Simulation summary

Si2GeO6 (space group C222, no. 21), +1% biaxial strain in the (001) plane by DFT (PBE) => strain energy 0.941 meV/atom, mean in-plane stress (negative in compression) 1.167 GPa